Computed values

According to HISS, NbWMo2Si8 in P4/mmm has a calculated VBM–CBM gap of 0.0 eV.
According to GGA-PBEsol, ZrTiAg in P4/mmm (lattice fixed to that of ZrTiCu) has a density of states within about 0.2 eV of the Fermi energy of 0.580 states/eV per atom, a polarization-averaged intraband plasma energy of 3.375 eV, an unscreened plasma energy in the basal plane of 3.360 eV, an ω$_{p}$ ∥ c of 3.405 eV, an orientation-averaged ρλ product of 17.68 10⁻¹⁶ Ω m² and a product of resistivity and electron mean free path in the ab plane of 17.55 10⁻¹⁶ Ω m².
According to GGA-PBEsol, AuCu$_{4}$ in I4/m has a cell volume per atom of 13 Å3/atom.
At the GGA-PBEsol level, CdCl$_{2}$ in I-42d (remark: without LO-TO splitting) shows a top zone-centre optical mode of 274 1/cm.
According to GGA-PBEsol, ScZr$_{3}$C in Pm-3m has a density of states within about 0.2 eV of the Fermi energy of 1.024 states/eV per atom, a modulus of rigidity (Hill average) of 65.02 GPa, a VRH Young's modulus of 166.1 GPa, a c$_{11}$ of 220.2 GPa, a c$_{12}$ of 76.73 GPa and a c$_{44}$ of 60.90 GPa.
At the r²SCAN level, NaAlSnTeSe$_{3}$ in P1 (2 GPa) shows a calculated E$_{g}$ (direct) of 2.287 eV.
At the HSE06+D3 level, Bi$_{4}$As$_{2}$Se$_{3}$ in P-3m1 (under uniaxial strain of -3% in the [1-100] direction, other dimensions fixed) shows a calculated VBM–CBM gap of 0.7 eV.
At the r2SCAN+SOC level, HfZrAuZn in P4mm shows a cell volume per atom of 19 Å3/atom.
According to DD-RSH-CAM, 1T-HfS2 in P-3m1 (+3.6% shear strain between [1-100] and [11-20]) has a calculated E$_{g}$ (direct) of 2.670 eV.
At the r²SCAN level, CaAg$_{4}$P$_{2}$ in Cmmm (5 GPa) shows a minimum optical phonon frequency ω$_{min}$ at the Γ point (imaginary modes negative) of 78.70 1/cm.
According to SevenNet-l3i5 (machine-learned potential), RbCO$_{3}$ in R-3c has a modulus of rigidity (Hill average) of 5.53 GPa, a VRH Young's modulus of 15.05 GPa, a c$_{11}$ of 26.83 GPa, a c$_{12}$ of 13.64 GPa, a c$_{13}$ of 14.81 GPa and a c$_{33}$ of 21.52 GPa.
According to GGA-PBEsol, Sc$_{2}$AlN$_{3}$ in P-3m1 (biaxially strained by +0.8% in the (0001) plane) has a minimum optical phonon frequency ω$_{min}$ at the Γ point (imaginary modes negative) of 184.2 1/cm, an orientation-averaged phonon thermal conductivity at 300 K of 21.06 W/(m·K), a κ$_{L}$ perpendicular to c at 300 K of 21.30 W/(m·K), a lattice thermal conductivity κ$_{L}$ along c at 300 K of 20.59 W/(m·K) and an isotropic average of the lattice thermal conductivity tensor at 300 K in the absence of isotopic disorder of 21.07 W/(m·K).
According to r2SCAN+rVV10, WOCl$_{4}$ in I4 (biaxially strained by -0.5% in the (001) plane) has a relative change in the (001) interplanar spacing of 0.097 %.
According to r²SCAN, CdZnSe$_{2}$ in R3m has a cell volume per atom of 26 Å3/atom.
At the HSE level, KYS2 in P-3m1 (on the lattice of KBiS2) shows a strong-absorption edge at α = 10 × 10⁴ cm⁻¹ of 4.331 eV, a R at 589 nm of 13.49 %, a 589 nm refractive index of 2.161, an Im(ñ) at 589 nm of 0.000, a 193 nm refractive index of 2.511 and an Im(ñ) at 193 nm of 0.790.
According to MS-PBEl, In$_{3}$RhGa$_{2}$ in Immm has a density of states within about 0.2 eV of the Fermi energy of 0.411 states/eV per atom.